First-principles data

- CaF2 (Pnma), neutral N interstitial, 48-atom cell: DD-r2SCANH (remark: doubtful) calculated widest gap near the Fermi level 6.630 eV [experimental value: undoped CaF2 (Fm-3m): band gap = 12.0 eV (approximate value)]